DFT results

When WTeO₆ (P6/mmm) is calculated with PBE0@PBE, the calculated bandgap energy is 2.57 eV.

When Lu₂Bi₄O₉ (C2/m) is calculated with GGA-PBEsol, the heat of formation is -2.00 eV/atom.

We ran GGA-PBEsol on brookite (TiO₂) (uniaxial [100] strain of -0.75%) and found that its electron effective mass is 1.53 m0. Experimentally, unstrained TiO2 (anatase, I41/amd) has an electron mass of 1 m_e (approximate).

When CH₈N₄O₄S (P1̄) is calculated with HSEsol, the calculated smallest direct gap is 7.072 eV.

We ran PET-OMat-S (machine-learned potential) on Co3Cu4 (R3m) and found that its heat of formation is 0.08 eV/atom.

We ran r²SCAN+rVV10 on AlBN₂ (P3m1) and found that its unit-cell parameter a is 2.859 angstrom, its c-axis length is 20.74 angstrom, its volumetric mass density is 2.232 g cm⁻³ and its mean distance to the closest neighbouring atom is 1.651 angstrom.

We ran LDA on HfVCoSi₂ (I4̄m2) and found that its net magnetic moment μ is 0.00 μB per atom.

When Ta2CuCo3Ni2 (Cmmm) is calculated with HSE, the heat of formation is 0.07 eV/atom.

When α-cristobalite GeO₂ is calculated with DD-RSH-CAM, the calculated smallest direct gap is 7.845 eV. Experiment gives GeO2 (rutile, P42/mnm) a band gap of 4.6 eV.

We ran LDA on Pb2ZrSnO6 (P4/mmm) and found that its calculated bandgap energy is 2.37 eV.

We ran MVS on Fe₄Ir₂GaGe (P4̄m2) and found that its density of states within about 0.2 eV of the Fermi energy is 0.622 states/eV per atom, its spin polarization around the Fermi energy is -44.22 % and its maximum local spin moment is 3.058 Bohr magnetons.

When Au₇Ni₂ (P3̄1m) is calculated with GGA-PBEsol, the minimum optical phonon frequency ω_min at the Γ point (imaginary modes negative) is 51.21 1/cm.